Calculated properties

LiCrAsI in P3m1 by PBE -> magnetic moment per atom 0.75 μB per atom
PbCo2CO in Fmmm, on the lattice of BaCo2CO by RPBE -> magnetic moment per atom 0.06 μB per atom
VTeSe, sheet, on the lattice of NbTeSe by LDA -> magnetic moment per atom 0.24 μB per atom
Fe3Al in Fm-3m, at 5 GPa by r²SCAN -> magnetic moment per atom 1.79 μB per atom [lab value: Fe3Al (Fm-3m) at ambient pressure: saturation moment per atom = 1.3 μB]
monoclinic Co₂Fe₂NiPd₃ in P2/m, No. 10, +0.8% biaxial strain in the (001) plane by PBE -> magnetic moment per atom 1.42 μB per atom
trigonal SnTe₄V in P3m1, No. 156, spins alternating (10-10) planes by PBE+D3(BJ) -> magnetic moment per atom 0.00 μB per atom
cubic CuRu in Pm3̄m, No. 221, on the lattice of TiRu by PBEsol -> magnetic moment per atom 0.00 μB per atom
fluorite-type CrO2 in Fm-3m by HSEsol -> magnetic moment per atom 0.67 μB per atom [lab value: CrO2 (P42/mnm): saturation moment per atom = 0.677 μB (0 K)]
BaFe2PbO6 in P4/mmm by r²SCAN -> magnetic moment per atom 0.78 μB per atom
hexagonal Al₉Co₂Sr in P6/mmm, No. 191 by PBE -> magnetic moment per atom 0.00 μB per atom
L10 IrMn, +2.4% biaxial strain in the (110) plane by PBE -> magnetic moment per atom 0.00 μB per atom
orthorhombic Co₄Fe₃Pd₄Pt in Pmm2, No. 25, -2.25% biaxial strain in the (010) plane, other dimensions held by r²SCAN -> magnetic moment per atom 1.52 μB per atom
tetragonal Al₂LuO₆Ti in P4/mmm, No. 123 by PBE -> magnetic moment per atom 0.10 μB per atom
rhombohedral AlCr₂O₆V in R3, No. 146, +2% biaxial strain in the (0001) plane by PBE+U (remark: not the ground state) -> magnetic moment per atom 0.80 μB per atom
Li4CuCoO4 in P2/m, +1% biaxial strain in the (001) plane by PBE -> magnetic moment per atom 0.20 μB per atom
trigonal Co₇Rh₃ in P3m1, No. 156, +1% biaxial strain in the (0001) plane by PBEsol -> magnetic moment per atom 1.23 μB per atom